First-principles data

## Pt_5 cluster on monolayer MoSe$_2$, lowest-energy 3D or upright configuration
r2SCAN+rVV10 results
minimum Pt–Pt distance within the cluster: 2.53 Å
nearest-neighbor distance to a surface Se atom: 2.33 Å
net Bader charge of the cluster: -0.28 e
total Hirshfeld spin moment of the cluster: 1.8 μ_B
adhesion energy of the cluster to the support, without cluster relaxation energy (positive = attractive): 4.89 eV